First-principles data

Within DFT-LDA, a GaP(110) slab (3.9-Å-thick slab) is found to have a surface energy of 0.81 J/m2. In experiments on it, the surface energy is 1.5 J/m² (single crystal, (110) face, indentation bend fracture).
Within MACE-MPA-0 (machine-learned potential), a C54 TiGe<sub>2</sub>(100) slab in Fddd (3.7-Å-thick slab) is found to have a surface energy of 1.36 J/m2.
Within GGA-PBE, an Al<sub>4</sub>InP<sub>3</sub>As<sub>2</sub>(11-20) slab in R3m (4.0-Å-thick slab) is found to have a surface energy of 0.57 J/m2.
a wurtzite GaSb(10-10) slab in P6<sub>3</sub>mc (3.7-Å-thick slab) was studied in PBEsol+D3(BJ) (remark: doubtful: it includes the strain energy of another functional's geometry), where its surface energy equals 0.66 J/m2.